Computed values

r2SCAN+rVV10 run on Tl2PaI2Cl4 (C2/m, no. 12) finished: separation of the two highest valence bands in the VBM spin channel = 1.94 eV, splitting between the highest spin-up and highest spin-down valence states = 1.96 eV
r2SCAN+rVV10 run on sodium promethium plutonium telluride (Na2PmPuTe4) (P2/m, no. 10) finished: separation of the two highest valence bands in the VBM spin channel = 0.14 eV
r2SCAN+U run on ilmenite-type MnGeO3 (R-3, no. 148) finished: separation of the two highest valence bands in the VBM spin channel = 0.02 eV
r2SCAN+U run on infinite-layer SrFeO2 finished: separation of the two highest valence bands in the VBM spin channel = 0.54 eV
r2SCAN meta-GGA run on PdAs2O6 (P-31m, no. 162) finished: separation of the two highest valence bands in the VBM spin channel = 0.00 eV
r2SCAN+U run on palladium chromium fluoride (PdCrF6) (P-1, no. 2) finished: separation of the two highest valence bands in the VBM spin channel = 0.21 eV
r2SCAN+rVV10 run on rubidium lead uranium telluride (Rb2PbUTe4) (P2/m, no. 10) finished: separation of the two highest valence bands in the VBM spin channel = 0.29 eV
r2SCAN+rVV10 run on CsIrHBr6 (P1, no. 1) finished: separation of the two highest valence bands in the VBM spin channel = 0.04 eV
r2SCAN meta-GGA run on calcium iron nitride (Ca4FeN4) (Ibca, no. 73) finished: separation of the two highest valence bands in the VBM spin channel = 0.10 eV
r2SCAN+U run on cesium potassium cerium chloride (Cs2KCeCl6) (Fm-3m, no. 225) finished: separation of the two highest valence bands in the VBM spin channel = 2.41 eV, splitting between the highest spin-up and highest spin-down valence states = 2.42 eV
r2SCAN+U run on CeCr(AsO4)2 (P-3, no. 147) finished: separation of the two highest valence bands in the VBM spin channel = 0.76 eV, splitting between the highest spin-up and highest spin-down valence states = 1.58 eV
r2SCAN meta-GGA run on thallium neptunium vanadium oxide (TlNpVO6) (C2, no. 5) finished: separation of the two highest valence bands in the VBM spin channel = 0.72 eV, splitting between the highest spin-up and highest spin-down valence states = 0.60 eV
r2SCAN+rVV10 run on cesium silver manganese sulfide (Cs2AgMnS4) (Fddd, no. 70) finished: separation of the two highest valence bands in the VBM spin channel = 0.00 eV
r2SCAN meta-GGA run on lithium copper bromide (Li2CuBr4) (C2/m, no. 12) finished: separation of the two highest valence bands in the VBM spin channel = 0.07 eV
r2SCAN+U+rVV10 run on potassium manganese chromium chloride (K2MnCrCl6) (I4/m, no. 87) finished: separation of the two highest valence bands in the VBM spin channel = 0.85 eV
r2SCAN+U run on Rb2WCl2F4 (C2/m, no. 12) finished: separation of the two highest valence bands in the VBM spin channel = 0.00 eV
r2SCAN+U run on Ba3NiSb2O9 (P-3m1, no. 164) finished: separation of the two highest valence bands in the VBM spin channel = 0.01 eV
r2SCAN+U+rVV10 run on potassium tin vanadium bromide (KSn2VBr8) (P-1, no. 2) finished: separation of the two highest valence bands in the VBM spin channel = 0.02 eV
r2SCAN+U run on NiTeF6 (R-3, no. 148) finished: separation of the two highest valence bands in the VBM spin channel = 0.15 eV
r2SCAN meta-GGA run on PbPdIO6 (C2, no. 5) finished: separation of the two highest valence bands in the VBM spin channel = 0.90 eV
r2SCAN+U+rVV10 run on potassium manganese chloride (K3MnCl5) (I4/mcm, no. 140) finished: separation of the two highest valence bands in the VBM spin channel = 0.00 eV
r2SCAN meta-GGA run on barium actinium iridium oxide (Ba2AcIrO6) (C2/m, no. 12) finished: separation of the two highest valence bands in the VBM spin channel = 0.36 eV
r2SCAN+U run on lithium radium vanadium fluoride (LiRaVF6) (C2, no. 5) finished: separation of the two highest valence bands in the VBM spin channel = 0.00 eV
r2SCAN meta-GGA run on EuYAl6(BO3)8 (C2, no. 5) finished: separation of the two highest valence bands in the VBM spin channel = 0.00 eV, splitting between the highest spin-up and highest spin-down valence states = 0.04 eV